Calculated properties

Within r2SCAN with the coupling to phonons, orthorhombic Ga4Cu4Zr3 [Immm, No. 71] is found to have a r2SCAN electronic specific heat coefficient γ, including any spin-orbit correction of 9.93 mJ/(mol K²). orthorhombic WHfSi [Pnma, No. 62] was studied in Eliashberg theory (on r2SCAN's linear response, with PBEsol's spin-orbit correction), where its r2SCAN electronic specific heat coefficient γ, including any spin-orbit correction equals 2.99 mJ/(mol K²), its anisotropic Eliashberg Tc (r2SCAN, with any spin-orbit correction) equals 0.0 K, its electron-phonon interaction constant λ equals 0.29, its isotropic Eliashberg Tc (r2SCAN, SOC-corrected where applicable) equals 0.0 K, its r2SCAN λ⟨ω²⟩ with spin-orbit correction where applied equals 156 meV² and its logarithmic average phonon frequency ω_log equals 18.4 meV. Within Eliashberg theory (on r2SCAN's linear response, with PBEsol's spin-orbit correction), cubic Hf4BN3 [Pm-3m, No. 221] is found to have a r2SCAN electronic specific heat coefficient γ, including any spin-orbit correction of 7.99 mJ/(mol K²), an anisotropic Eliashberg Tc (r2SCAN, with any spin-orbit correction) of 4.9 K, an electron-phonon interaction constant λ of 0.62, a superconducting transition temperature from isotropic Eliashberg theory of 4.3 K, a spread of the SC gap Δ(k) over the FS (r2SCAN, incl. any SOC correction) of 63 % and a clean-limit λL (r2SCAN, SOC-corrected where applicable) of 44 nm. Within r2SCAN with the coupling to phonons, orthorhombic ZnLa6Si2 [Immm, No. 71] is found to have a r2SCAN electronic specific heat coefficient γ, including any spin-orbit correction of 21.26 mJ/(mol K²). Within r2SCAN with the coupling to phonons, tetragonal Al3MgLa [I4mm, No. 107] (spin-orbit: if heavy) is found to have a r2SCAN electronic specific heat coefficient γ, including any spin-orbit correction of 4.08 mJ/(mol K²). LuNi2 Laves phase [Fd-3m] was studied in Eliashberg theory (on r2SCAN's linear response, with PBEsol's spin-orbit correction), where its r2SCAN electronic specific heat coefficient γ, including any spin-orbit correction equals 4.99 mJ/(mol K²), its anisotropic Eliashberg Tc (r2SCAN, with any spin-orbit correction) equals 0.0 K, its r2SCAN electron-phonon coupling constant λ including any spin-orbit correction equals 0.21, its isotropic Eliashberg Tc (r2SCAN, SOC-corrected where applicable) equals 0.0 K, its λep⟨(ħω)²⟩ equals 70.3 meV² and its logarithmic moment ω_log of the Eliashberg spectral function at the r2SCAN level, after any spin-orbit correction equals 14.6 meV. tetragonal dihafnium silicide [I4/mcm, No. 140] was studied in Eliashberg theory (on r2SCAN's linear response, with PBEsol's spin-orbit correction), where its r2SCAN electronic specific heat coefficient γ, including any spin-orbit correction equals 3.64 mJ/(mol K²), its anisotropic Eliashberg Tc (r2SCAN, with any spin-orbit correction) equals 0.0 K, its electron-phonon interaction constant λ equals 0.25, its superconducting transition temperature from isotropic Eliashberg theory equals 0.0 K, its r2SCAN λ⟨ω²⟩ with spin-orbit correction where applied equals 105 meV² and its logarithmic moment ω_log of the Eliashberg spectral function at the r2SCAN level, after any spin-orbit correction equals 16.7 meV. Within Eliashberg theory (on r2SCAN's linear response, with PBEsol's spin-orbit correction), tetragonal Rh2Mg4Ce [P42/mnm, No. 136] is found to have a r2SCAN electronic specific heat coefficient γ, including any spin-orbit correction of 15.63 mJ/(mol K²), an anisotropic Eliashberg Tc (r2SCAN, with any spin-orbit correction) of 0.4 K, a r2SCAN electron-phonon coupling constant λ including any spin-orbit correction of 0.42, an isotropic Eliashberg Tc (r2SCAN, SOC-corrected where applicable) of 0.3 K, a clean-limit λL (r2SCAN, SOC-corrected where applicable) of 65 nm and a r2SCAN superconducting coherence length in the clean limit, including any spin-orbit correction of 1380 nm. Within r2SCAN with the coupling to phonons, Sc2MgSi2 [P4/mbm] is found to have a r2SCAN electronic specific heat coefficient γ, including any spin-orbit correction of 4.25 mJ/(mol K²). BaSr2Ag4 [Immm] was studied in r2SCAN with the coupling to phonons, where its r2SCAN electronic specific heat coefficient γ, including any spin-orbit correction equals 10.18 mJ/(mol K²). Within r2SCAN with the coupling to phonons, rhombohedral Sc5Li3Se8 [R-3m, No. 166] is found to have a r2SCAN electronic specific heat coefficient γ, including any spin-orbit correction of 13.31 mJ/(mol K²). MgRhIn4 [I4/mcm] was studied in r2SCAN with the coupling to phonons, where its r2SCAN electronic specific heat coefficient γ, including any spin-orbit correction equals 9.27 mJ/(mol K²).